DFT results

## TaNbSe5 [#6]
DFT-r2SCAN results
mean atomic volume: 28.4 A^3/atom